- RhPt5In2 (Pbam), neutral Pt vacancy (site 3 of 3), 32-atom cell, from the pure elements: rev-vdW-DF2 (remark: doubtful: it includes the strain energy of another functional's geometry) E_f 1.28 eV
- Ba3InS4Cl (I4/mcm, no. 140), Li_i^{0} center, 36-atom cell, chemical potentials of the pure elements: MACE-MPA-0 (machine-learned potential) E_f -0.47 eV
- In3Al3P5As (P1, no. 1), V_P^{0} center (site 2 of 5), 24-atom cell, chemical potentials of the pure elements: AM05 (remark: doubtful: it includes the strain energy of another functional's geometry) E_f 2.93 eV
- HfNi2B2 (I4/mmm, no. 139), B_Ni^{0} center, 25-atom cell, chemical potentials of the pure elements: PET-OMat-S (machine-learned potential) E_f 1.15 eV
- Mg2Pt3Pd8 (P-1, no. 2), V_Pd^{0} center (next to 2 Mg, 8 Pd and 2 Pt), 26-atom cell, chemical potentials of the pure elements: MACE-MPA-0 (machine-learned potential) E_f 1.19 eV
- MgZr2Pt2 (P4/mbm), neutral Mg vacancy, 30-atom cell, from the pure elements: r²SCAN+SOC (remark: doubtful: it includes the strain energy of another functional's geometry) E_f 2.21 eV
- Sr2Ag2ZrS5 (C2/m, no. 12), Zr_Sr^{0} center, 30-atom cell, chemical potentials of the pure elements: DFT (r2SCAN) E_f 2.42 eV
- Sr2FeAs2O6 (C2/m), neutral O vacancy (3-fold site), 33-atom cell, from the pure elements: hybrid DFT (HSE06) (remark: doubtful: it includes the strain energy of another functional's geometry) E_f 3.45 eV
- MnNi5Sb (P4/mmm), neutral Sb-on-Ni antisite (12-fold site), 28-atom cell, from the pure elements: DFT (r2SCAN) E_f 0.82 eV
- Cd5ZnSe5Te (Pmm2, no. 25), V_Se^{0} center (site 4 of 5), 24-atom cell, chemical potentials of the pure elements: rSCAN (remark: doubtful: it includes the strain energy of another functional's geometry) E_f 2.97 eV
- Ba4Cu3O6Se (Im-3m, no. 229), Se_Cu^{0} center, 28-atom cell, chemical potentials of the pure elements: DFT (PBEsol) E_f 0.54 eV
- La6Al2O (Fm-3m, no. 225), Al_La^{0} center, 36-atom cell, chemical potentials of the pure elements: hybrid DFT (HSE06) (remark: doubtful: it includes the strain energy of another functional's geometry) E_f 0.37 eV
- Ba2AgIn3Sn4 (P-4m2, no. 115), V_In^{0} center (4-fold site), 30-atom cell, chemical potentials of the pure elements: DFT (PBEsol) E_f -0.10 eV
- Mn6Co5Pt (Immm, no. 71), V_Co^{0} center (site 1 of 3), 24-atom cell, chemical potentials of the pure elements: PET-OMat-S (machine-learned potential) E_f 1.48 eV
- NbMoPt14 (P4/mmm, no. 123), V_Pt^{0} center (site 4 of 5), 32-atom cell, chemical potentials of the pure elements: hybrid DFT (HSE06) (remark: doubtful: it includes the strain energy of another functional's geometry) E_f 1.46 eV
- Y6PSe3S2 (C2/m, no. 12), N_i^{0} center, 36-atom cell, chemical potentials of the pure elements: DFT (PBEsol) E_f -0.02 eV
- Pd3Ag2Al (C2/m), neutral Ag vacancy (site 3 of 3), 36-atom cell, from the pure elements: DFT (PBEsol) E_f 1.48 eV
- Pt2NiAgCu8 (P2/m, no. 10), C_i^{0} center, 24-atom cell, chemical potentials of the pure elements: hybrid DFT (HSE06) (remark: doubtful: it includes the strain energy of another functional's geometry) E_f 1.51 eV
- ScZrS (P4/nmm, no. 129), Sc_Zr^{0} center, 24-atom cell, chemical potentials of the pure elements: DFT-LDA (remark: doubtful: it includes the strain energy of another functional's geometry) E_f -0.21 eV
- Sc3NiGa3Si2 (P31m, no. 157), Ni_Si^{0} center, 27-atom cell, chemical potentials of the pure elements: PET-OMat-S (machine-learned potential) E_f -0.09 eV
- AgAuAl2O4 (P-6m2, no. 187), V_Au^{0} center, 32-atom cell, chemical potentials of the pure elements: hybrid DFT (HSE06) (remark: doubtful: it includes the strain energy of another functional's geometry) E_f 0.25 eV
- SrCaTi2O6 (I-42m, no. 121), V_Ti^{0} center, 40-atom cell, chemical potentials of the pure elements: SevenNet-0 (machine-learned potential) E_f 14.23 eV
- Hg5ZnSeTe5 (P1), neutral Zn interstitial, 36-atom cell, from the pure elements: hybrid DFT (HSE06) (remark: doubtful: it includes the strain energy of another functional's geometry) E_f 1.63 eV
- CaTcF6 (Fm-3m, no. 225), V_Ca^{0} center, 32-atom cell, chemical potentials of the pure elements: rev-vdW-DF2 (remark: doubtful: it includes the strain energy of another functional's geometry) E_f 7.53 eV
- Ca5Bi3O12 (P-62m, no. 189), Bi_i^{0} center, 40-atom cell, chemical potentials of the pure elements: hybrid DFT (HSE06) (remark: doubtful: it includes the strain energy of another functional's geometry) E_f -0.16 eV
- CoPt6Ni5 (P4/mmm, no. 123), V_Co^{0} center, 48-atom cell, chemical potentials of the pure elements: MACE-MPA-0 (machine-learned potential) E_f 1.08 eV
- Ge7SSe5Te (Cm, no. 8), Ge_i^{0} center, 42-atom cell, chemical potentials of the pure elements: DFT (PBEsol) E_f 1.92 eV
- SrBeAsH (P3m1, no. 156), V_As^{0} center, 36-atom cell, chemical potentials of the pure elements: DFT (r2SCAN) E_f 4.72 eV
- Pb3Cd3S5Se (P1, no. 1), V_Cd^{0} center (site 2 of 3), 24-atom cell, chemical potentials of the pure elements: DFT (PBEsol) E_f 2.16 eV
- ZrFeGa5 (P4/mmm, no. 123), V_Fe^{0} center, 28-atom cell, chemical potentials of the pure elements: PET-OMat-S (machine-learned potential) E_f 0.84 eV
- Ca5P3H (P6_3/mcm, no. 193), V_H^{0} center, 36-atom cell, chemical potentials of the pure elements: DFT (r2SCAN) E_f 1.23 eV
- ZrTiGeSi3 (C222_1, no. 20), V_Si^{0} center (14-fold site), 36-atom cell, chemical potentials of the pure elements: DFT (PBEsol) E_f 2.58 eV